| Formula | Space group | Case | Functional | 1D u_rms (Na, 298 K, ML potential) [Å] |
|---|---|---|---|---|
| Ag2As2Na | I4/mmm | element: Na | PET-MAD, harmonic, on a structure that the potential relaxed and DFT didn't | 0.186 |